DFT results

Fe2RhSi (F-43m); PBE; energy difference ΔE = E(AFM) − E(FM) with both states in the same structure 112.4 meV per magnetic atom; change in ferromagnetic stabilization energy per 1% increase in volume 1.36 meV per magnetic atom; excess volume ΔV/V of the FM configuration over the antiparallel configuration 0.41 %; ratio of local moment magnitudes in the ferromagnetic state to those in the antiferromagnetic state 1.16
O3-type sodium chromite; r2SCAN+U; energy difference ΔE = E(AFM) − E(FM) with both states in the same structure -25.1 meV per magnetic atom; change in ferromagnetic stabilization energy per 1% increase in volume 2.45 meV per magnetic atom; excess volume ΔV/V of the FM configuration over the antiparallel configuration 0.70 %; ratio of local moment magnitudes in the ferromagnetic state to those in the antiferromagnetic state 1.01; fraction of the energy advantage of antiparallel over parallel spins lost on a 1% increase in volume 9.7 %; E_↑↑ − E_↑↓ with the same cell and atomic positions for both spin configurations 25 meV per magnetic atom
sodium zinc cobalt oxide (Na2ZnCoO4) (Pc); r2SCAN; energy difference ΔE = E(AFM) − E(FM) with both states in the same structure -23.6 meV per magnetic atom; change in ferromagnetic stabilization energy per 1% increase in volume -0.05 meV per magnetic atom; excess volume ΔV/V of the FM configuration over the antiparallel configuration -0.01 %; ratio of local moment magnitudes in the ferromagnetic state to those in the antiferromagnetic state 1.02
nickel copper hydride (Ni3CuH2) (Cmmm); r2SCAN; energy difference ΔE = E(AFM) − E(FM) with both states in the same structure 7.4 meV per magnetic atom; change in ferromagnetic stabilization energy per 1% increase in volume 0.36 meV per magnetic atom; ratio of local moment magnitudes in the ferromagnetic state to those in the antiferromagnetic state 2.07; excess volume ΔV/V of the FM configuration over the antiparallel configuration 0.06 %